Task: estimate the r²SCAN result for a neutral vacancy on the Mg sublattice (VMg) (site 1 of 3) in CaMg$_{5}$P$_{4}$ (P$\bar{3}$m1, no. 164) (40-atom simulation cell).
Answer: average displacement of first-nearest-neighbor atoms away from the defect site 0.083 angstrom and largest host-atom relaxation distance 0.174 angstrom

Task: estimate the r2SCAN+SOC result for a neutral vacancy on the Mo sublattice (VMo) (next to 4 Nb and 4 Ta) in ordered Ta$_{0.25}$Nb$_{0.75}$Mo (Pmmm, no. 47) (supercell size: 32 atoms, reference: pure elements) (remark: doubtful: it includes the strain energy of another functional's geometry).
Answer: defect formation enthalpy ΔH$_{f}$ 3.4 eV

Q: What does PET-OMat-S (machine-learned potential) give for the (10$\bar{1}$0) Zr$_{3}$FeAl$_{3}$Si$_{2}$ surface (P$\bar{6}$2m, no. 189) (d$_{slab}$ = 17.1 Å)?
A: The surface energy is 1.5 J m-2.

Q: What does r²SCAN give for the (100) Hf$_{3}$NbCN$_{2}$ surface (Imm2, no. 44) (d$_{slab}$ = 11.1 Å)?
A: The E$_{vac}$ − E$_{F}$ is 3.1 eV.